Calculations on an O atom (bonded to 1 In and 2 Ga; 2.95 Å from the defect) at interstitial H (charge +1; as a hydroxyl; nearest metals Ga at 2.4 Å, Zn at 2.4 Å, In at 3.1 Å, Ga at 3.3 Å and Ga at 3.3 Å) in amorphous InGaZnO4 of low density (5.24 g/cm³) with LAK on r2SCAN geometries (remark: such values missed their lab check; a learned potential made the glass) yield a ¹⁷O quadrupolar coupling constant C_Q of 4.38 MHz.